First-principles data

GeSnSSe (R3m) by PET-OMAD-S (machine-learned potential) => bulk modulus 46 GPa